Calculated properties

Q: What does WC give for Li2PbNAs (#123) (-1% (001) biaxial strain)?
A: The density of states within about 0.2 eV of the Fermi level is 0.559 states/eV per atom.

Q: What does GFN1-xTB (tight binding) give for RuCo3Si8 (C2/m) (remark: without LO-TO splitting)?
A: The highest zone-center phonon frequency is 416 cm-1.

Q: What does rSCAN give for NaScF4 (sodium scandium tetrafluoride) (#174) (+2% equibiaxial strain in (11-20), other strain components zero)?
A: The calculated band gap is 6.46 eV.

Q: What does PBE+U give for RbNa2NiO3 (Pmmn)?
A: The largest spin moment on one atom is 1.900 μB.

Task: estimate the GW (G0W0 from PBE) result for ordered RbCaAs0.5Sb0.5 (#99) (+1% (001) biaxial strain).
Answer: calculated band gap 2.24 eV

Task: estimate the revPBE result for Cd3SiS (#156).
Answer: density of states within about 0.2 eV of the Fermi level 0.419 states/eV per atom

Q: What does r2SCAN meta-GGA give for HfSnPtSe6 (#156) (+1% [1-100] uniaxial strain) (remark: doubtful: the gap is so narrow that the bands may be crossed or inverted)?
A: The calculated smallest direct gap is 1.046 eV.

Q: What does DFT (PBE) give for Cs2SnPbCl3Br3 (Pm) (at 3 GPa)?
A: The lattice constant a is 7.612 Å, the lattice constant b is 5.881 Å, the lattice constant c is 7.602 Å, the density is 4.578 g/cm³, the mean distance to the nearest neighbour is 2.944 Å and the change in volume is -11.63 %.

Task: estimate the WC result for TaWMoAsP2 (#8).
Answer: density of states within about 0.4 eV of the Fermi level 0.412 states/eV per atom

Task: estimate the DFT-LDA result for PbSnSSe (P4/mmm) (+1% uniaxial strain along [110]).
Answer: energy relative to the unstrained cell 1.133 meV/atom and uniaxial stress, positive in tension 1.463 GPa

Task: estimate the PBE+U result for GdPd9P5 (#194).
Answer: volume 17.0 Å³/atom

Task: estimate the DFT (PBEsol) result for ordered MgHf0.5Ti0.5O3 (#107) (remark: without LO-TO splitting).
Answer: highest zone-center phonon frequency 851 cm-1